DFT results

According to DFT (r2SCAN), a neutral Sr vacancy in SrTiPd6 (P4/mmm) (32-atom cell) has an average outward movement of the atoms coordinating the defect site of -0.162 Å and a maximum change in position of a host atom of 0.378 Å.
At the r²SCAN+D3(BJ) level, a sheet of Hf2VS4Se2 (C2/m) (1 layer) shows a near-Fermi-level density of states (DOS, window half-width ≈ 0.2 eV) of 0.186 states/eV per atom, a degree of spin polarisation around EF of 83.61 % and a maximum site-projected spin moment of 1.156 Bohr magnetons.
According to DFT (r2SCAN), Ag4Cu (P4/mmm) has a cell volume per atom of 16.1 Å^3/atom.
At the DFT-PBEsol level, the (11-20) surface of Sc4Ru2PdGa (R-3m) (4.5 Å film) shows a near-Fermi-level density of states (DOS, window half-width ≈ 0.2 eV) of 0.819 states/eV per atom.
According to PET-OMat-S (machine-learned potential), MgNi2H3 (Cmce) has a polycrystalline shear modulus in the Voigt-Reuss-Hill approximation of 44.80 GPa, an aggregate Young's modulus Y (VRH) of 118.3 GPa, a Poisson's ratio from the Hill-averaged bulk and shear moduli of 0.320, a longitudinal wave speed cL in a polycrystal of 5.754 km/s, a polycrystalline shear wave velocity of 2.958 km/s and a Debye temperature from elastic constants of 496.8 K.
According to hybrid DFT (HSE06), neutral Se_i in Cd5HgS4Se2 (P3m1) (36-atom cell, from the pure elements) (remark: doubtful: it includes the strain energy of another functional's geometry) has a defect formation enthalpy ΔHf of 1.55 eV.
At the MGGAC level, the (11-20) surface of MoCo3Si5 (P3m1) (3.8 Å film) shows a work function Φ of 4.77 eV.
At the r²SCAN0 level, BiSb3As4Se4 (Cm) (remark: doubtful: it includes the strain energy of another functional's geometry) shows an energy of mixing ΔE_mix (reference states: BiAsSe and SbAsSe, both in space group C2/m) of 1.946 meV atom⁻¹.
At the DFT-PBEsol level, LaAuZnAs2 (P3m1) shows a near-Fermi-level density of states (DOS, window half-width ≈ 0.4 eV) of 0.115 states/eV per atom.
At the DFT (r2SCAN) level, neutral Ti_Ni in HfTiNi4 (F-43m) (24-atom cell) shows a near-Fermi-level density of states (DOS, window half-width ≈ 0.4 eV) of 0.974 states/eV per atom.
At the vdW-DF-C09 level, the (101) face of lanthanum tantalate (LaTaO4) (I41/a) (9.7 Å film) shows an EA of 0.96 eV.
According to r²SCAN+D3(BJ), neutral Va_Cd (site 1 of 2) in CdAt2 (R-3m) (24-atom cell) has a total magnetic moment per cell of 2 Bohr magnetons and a maximum site-projected spin moment of 0.231 Bohr magnetons.
According to DFT-PBEsol, neutral Ni_i in LaPtNiAl (R3m) (32-atom cell, from the pure elements) has a defect formation enthalpy ΔHf of 0.58 eV.
According to PBEsol+DMFT, PdGaO2(11-20) (R-3m) (7.3 Å film) has a calculated bandgap energy of 0.00 eV.
At the mBEEF level, SrMg2P2(11-20) (P-3m1) (12.8 Å film) shows an ionization potential (IP) of 4.67 eV.
According to PBEsol0, RbKMg2Bi2 (P4mm) has a calculated bandgap energy of 1.45 eV.